First-principles data

crystal, space group, case, method, mean outward NN displacement Δr around the defect [Å], displacement d_max of the most displaced host atom [Å]
InGaZnO4, R3m, "neutral Ga vacancy, 28-atom cell", DFT-PBEsol, 0.168, 0.429
Sn4S7Se, "Pm, No. 6", "neutral point defect V_S (site 7 of 7), 24 atoms/cell", PBE+D3(BJ), 0.016, 0.685
PdPtGe2, "P2_1, No. 4", "neutral point defect Pt_Pd, 32 atoms/cell", DFT-PBEsol, 0.007, 0.046
GeSiCSn, "P6_3mc, No. 186", "neutral point defect Si_Sn, 32 atoms/cell", DFT-r2SCAN, -0.208, 0.209